An In atom (bonded to 5 O; 2.26 Å from the defect) at an O vacancy holding one H (charge -1; as H on metal; the missing O was bonded to 4 In; nearest metals In at 2.2 Å, In at 2.2 Å, In at 2.2 Å, In at 2.3 Å and In at 3.6 Å) in amorphous multicomponent oxide with In, Ga and Zn cations in a mole ratio of 10:1:1 was studied in DFT-r2SCAN (remark: not checked against measurements; a learned potential made the glass; it may ionize in a larger cell; metals trap two of the electrons, and in HSE06 such forms are almost never as stable as charge +1; without the cell's charged background, about 0.2 eV higher per unit of positive charge; with the core hole its sign may differ), where its initial-state In 1s binding-energy shift (relative to its element's mean in the defect-free film) equals -0.21 eV and its initial-state In 1s binding-energy shift (relative to the same atom without the defect) equals -0.17 eV.

Within r2SCAN+rVV10//rev-vdW-DF2, the reaction cyclo[C(CCH)CCHCHCHCH]* → cyclo[C(C)CCHCHCHCH]* + CH* on Ru(10-15) (remark: not checked against measurements) is found to have a reaction energy (each species adsorbed separately) of -0.43 eV.

Within HSE06 (partly with r2SCAN force constants) + Boltzmann transport (3- and 4-phonon scattering), zinc-blende ZnSe in F-43m, cubic (remark: only informally compared with measurements) is found to have a lattice thermal conductivity at 300 K (isotopically pure) of 18.6 W/(m K).

Within LDA on r2SCAN+rVV10 geometries, a shorted capacitor of tetragonal (P4mm) BaTiO3 (001) between SrO-ended SrRuO3(001) electrodes (17 cation planes thick, ending in TiO2, cubic perovskite SrRuO3 strained to fit the film, abrupt single-domain model, with Zr in place of all the outermost cations at its top interface, at the top electrode) (remark: the same calculation in r2SCAN+rVV10 missed its lab check; a band edge is near the Fermi level in r2SCAN+rVV10, so carriers may spill into the film; includes any change in the interface's bonding) is found to have a change in the electron barrier on polarization switching (pointing away from the electrode minus toward it) of 0.26 eV.

A free-standing 0.43 nm diameter [111] nanowire of Rh in Fm-3m (7 atoms per repeat) was studied in RPBE on rescaled r2SCAN geometries (remark: this method missed its lab check on elements' work functions), where its work function equals 3.87 eV.

C on S's site in free-standing monolayer MoS2 (2H) under 2% biaxial tension was studied in DFT-HSE06 (remark: a lower bound, as the guest's own compounds aren't counted; not checked against measurements), where its formation energy when neutral (Mo-rich, with C from graphite) equals 2.51 eV and its formation energy when neutral (S-rich, with C from graphite) equals 3.95 eV.

The reaction Si-H* + SiMe3(NMe2) → Si-SiMe3* + HNMe2 (SiMe3(NMe2) = (dimethylamino)trimethylsilane) on 2×1-reconstructed Si(100) with both atoms of each dimer terminated by one H apiece (1.18 nm² surface unit cell) was studied in r2SCAN+rVV10, where its length of the new Si-Si bond in the product equals 2.37 Å.

Within r2SCAN+rVV10, the polar Pca2₁ phase of HfO$_2$ with 18.8 cat.% Ce (zero stress, single Hf$_{26}$Ce$_6$O$_{64}$ SQS, homogeneous polarization switching via Pbcm, O ions crossing the cation planes) is found to have a volume per cation site (at the transition state) of 33.91 Å³ and a computed band gap (at the transition state) of 2.06 eV.

the gas-phase reaction MoCl5 + cyclo[NHSiH2NHSiH2] → Mo(cyclo[NSiH2NHSiH2])Cl4 + HCl (second reactant: a molecular model of a silazane ring of two Si; surface modeled: silicon nitride) was studied in transition-state theory with Eckart tunneling on ωB97M-V//ωB97X-D3(BJ) (remark: not checked against measurements; a structure keeps a stray imaginary mode), where its log10 of the reaction probability per collision (100 °C, high-pressure limit) equals -5.3, its log10 of the reaction probability per collision (200 °C, high-pressure limit) equals -5.4, its log10 of the reaction probability per collision (300 °C, high-pressure limit) equals -5.5 and its log10 of the reaction probability per collision (400 °C, high-pressure limit) equals -5.6.

full-Heusler LiRhGa$_2$ was studied in PBEsol + Boltzmann transport (remark: the same calculation in r2SCAN missed its lab check), where its electron mean free path at 295 K, as ρλ over the phonon-limited resistivity equals 4.95 nm and its current-weighted electron mean free path at 295 K equals 5.23 nm.

Within HSE06 on r2SCAN geometries, an H atom (neighbours Ga at 1.66 Å (which has 3 O), Zn at 1.96 Å (2 O), Zn at 2.04 Å (4 O); nearest O at 2.66 and 2.67 Å) at an O vacancy holding one H (charge 0; as H on metal; the missing O was bonded to 1 Ga and 2 Zn; nearest metals Zn at 1.9 Å, Ga at 1.9 Å, Zn at 2.2 Å, Ga at 2.8 Å and Zn at 2.9 Å) in InGaZnO$_4$ in the amorphous phase (remark: not checked against measurements; a learned potential made the glass; the structure isn't a minimum in HSE06; this form is never the stable one in HSE06) is found to have an isotropic ¹H hyperfine coupling of 48.4 MHz, a principal ¹H hyperfine value (smallest in size) of 41.9 MHz, a principal ¹H hyperfine value (middle in size) of 43.0 MHz and a principal ¹H hyperfine value (largest in size) of 60.4 MHz.

SiCl$_3$ adsorbed on the silicon-terminated (112) face of tetragonal MoSi$_2$ already covered with 7.3 nitrogen atoms per square nanometer (1.24 nm² surface supercell) was studied in RPBE//rev-vdW-DF2 (remark: the same calculation in rev-vdW-DF2 missed its lab check on clean surfaces; the surface itself rearranges; the layer rearranges into a lower form than its reference; may include a further rebuilding of the surface), where its formation energy (against HCl(g), SiH4(g) and H2(g)) equals -1.98 eV.

An O atom (bonded to 3 In and 1 Zn; to 2 In and 1 Zn without the defect; 2.98 Å from the defect) at interstitial H (charge +1; as a hydroxyl; nearest metals In at 2.6 Å, In at 2.6 Å, In at 2.7 Å, In at 2.8 Å and In at 2.8 Å) in non-crystalline In-Zn oxide of metal composition In:Zn = 1:1 was studied in HSE06 on r2SCAN geometries (remark: such values missed their lab check; a learned potential made the glass; includes a lasting rearrangement of the glass), where its quadrupole coupling C_Q of ¹⁷O equals 2.00 MHz.

The ligand transfer F* + AlCl(CH3)2 → Cl* + AlF(CH3)2, which hands Cl to a top Hf atom (originally bonded to 5 F and 3 O) on fluorinated m-HfO$_2$(-111) with 18.3 F/nm² (surface unit cell of 1.31 nm²) was studied in ωB97M-V//r2SCAN+rVV10 (remark: r2SCAN+rVV10 missed its lab check on barriers; a lower path may exist; the ligand ends on another atom; the starting site has a lower form; the surface is metastable, as it has a lower form), where its overall barrier (largest rise from any state to a later one, desorption included) equals 1.61 eV.

Within transition-state theory on rev-vdW-DF2//r2SCAN+rVV10, the reaction O-H* + Mo(cht)(CO)3 → O-Mo(CO)3(cht·H)* (Mo(cht)(CO)3 = tricarbonyl(cycloheptatriene)molybdenum) at a full inhibitor layer of acetic acid (bound by AcOH + OH* → C2H3O2* + H2O; 3.4 per nm²) on amorphous SiO$_2$ film surface with an areal OH density of 4.1/nm² (surface cell area 1.45 nm², p = 10 Pa) (remark: not checked against measurements; one patch of a glass that a learned potential made; the product can fall back, so it assumes a further step that takes 1 s; the slab has a lower form; with estimated vibrations) is found to have a log10 of the net rate per site in s⁻¹, ignoring competing reactions (150 °C) of -27.2, a log10 of the net rate per site in s⁻¹, ignoring competing reactions (250 °C) of -24.7 and a log10 of the net rate per site in s⁻¹, ignoring competing reactions (350 °C) of -23.0.

Within rev-vdW-DF2//r2SCAN+rVV10, the reaction aniline → NHPh* + H* (by N-H scission, opening one of the surface's Si-N bonds) on a-Si$_3$N$_4$ surface bearing 4.3 NH$_2$ groups and 4.3 NH groups per nm² (1.16 nm² surface unit cell) (remark: r2SCAN+rVV10 missed its lab check on barriers; its edge-sharing tetrahedra may be unusually reactive; one patch of a glass that a learned potential made; the adsorbed and transition states count from slightly different forms of the surface; the slab has a lower form) is found to have an activation barrier (from the adsorbed state) of 1.53 eV.